Q: What does transition-state theory on rev-vdW-DF2//r2SCAN+rVV10 give for the reaction [C11H19O2]* + HfCp(NMe2)3 → NMe2* + [C11H19O2]Hf(C5H5)(NMe2)2 (HfCp(NMe2)3 = (cyclopentadienyl)tris(dimethylamido)hafnium) at a full inhibitor layer of 2,2,6,6-tetramethyl-3,5-heptanedione (enol) (bound by Hthd + OH* → C11H19O2* + H2O; 1.4 per nm²) on amorphous SiO2 with 4.1×10¹⁴ OH/cm² (10 Pa gas pressure, 1.45 nm² cell) (remark: not checked against measurements; from a constrained structure, not a true saddle; one patch of a glass that a learned potential made; the final products' energy is unknown; the reference layer relaxed to a lower form; the slab has a lower form; with estimated vibrations)?
A: The log10 of the net rate per site in s⁻¹, ignoring competing reactions (150 °C) is -49.5, the log10 of the net rate per site in s⁻¹, ignoring competing reactions (250 °C) is -41.1 and the log10 of the net rate per site in s⁻¹, ignoring competing reactions (350 °C) is -35.4.

Task: estimate the transition-state theory on optB88-vdW//r2SCAN+rVV10 result for the reaction Mo(CO)6 → MoC6O6(NH2)* (in which the surface's Si-N bond parts, with what it took from the surface in brackets) at a full inhibitor layer of hexafluoroacetylacetone (enol) (bound by Hhfac + NH2* → C5HO2F6* + NH3; 1.7 per nm²) on a-Si3N4 with an areal density of 4.3 per nm² for NH2 and 4.3 per nm² for NH (10 Pa gas pressure, 1.16 nm² cell) (remark: not checked against measurements; its edge-sharing tetrahedra may be unusually reactive; one patch of a glass that a learned potential made; the product can fall back, so it assumes a further step that takes 1 s; the slab has a lower form; with estimated vibrations).
Answer: log10 of the net rate per site in s⁻¹, ignoring competing reactions (150 °C) -14.2, log10 of the net rate per site in s⁻¹, ignoring competing reactions (250 °C) -12.5 and log10 of the net rate per site in s⁻¹, ignoring competing reactions (350 °C) -12.6